DFT results

K2Np2Se6U (space group C2/m) by HSE06 -> theoretical least direct gap 1.99 eV
Br2Ca3Ge (space group Immm) by HSE06 -> theoretical least direct gap 0.77 eV, theoretical band gap with spin-orbit coupling 0.60 eV
BaBr8Rb6 (space group Fm-3m) by HSE06 -> theoretical least direct gap 5.66 eV, theoretical band gap with spin-orbit coupling 5.49 eV, theoretical least direct gap with spin-orbit coupling 5.49 eV
Zn2Fe(PO4)2·4H2O (space group P21/c) by HSE06 -> theoretical least direct gap 3.76 eV
orthorhombic CoO3Tm by HSE06 (remark: 4f levels left out) -> theoretical least direct gap 3.28 eV
C4H16I4N2O2Pb (space group P2_1/c) by HSE06 -> theoretical least direct gap 2.57 eV, theoretical band gap with spin-orbit coupling 1.64 eV, theoretical least direct gap with spin-orbit coupling 1.64 eV
Br2Cl2CsGeTl (space group I4mm) by HSE06 -> theoretical least direct gap 2.16 eV, theoretical band gap with spin-orbit coupling 2.11 eV, theoretical least direct gap with spin-orbit coupling 2.11 eV
NiO2Se (space group P1) by HSE06 -> theoretical least direct gap 2.81 eV
AgCs2F6Sr (space group I4/mmm) by HSE06 -> theoretical least direct gap 2.63 eV
N2NdPr (space group R-3m) by HSE06 (remark: 4f levels left out) -> theoretical least direct gap 0.67 eV
Cd2CrF8Li (space group Cmmm) by HSE06 -> theoretical least direct gap 5.33 eV
ClGeSb (space group P2/m) by HSE06 -> theoretical least direct gap 1.31 eV, theoretical band gap with spin-orbit coupling 1.15 eV, theoretical least direct gap with spin-orbit coupling 1.27 eV
PaPu3S8Tl3 (space group R-3m) by r2SCAN+rVV10 -> theoretical least direct gap 0.22 eV, theoretical band gap with spin-orbit coupling 0.16 eV
C10H10N8 (space group P2_1/c) by r2SCAN+rVV10 -> theoretical least direct gap 1.48 eV
C3H2F3N3S (space group P2_1/c) by r2SCAN+rVV10 -> theoretical least direct gap 3.39 eV
PbGd2Br2 (space group P-3m1) by HSE06 -> theoretical least direct gap 0.81 eV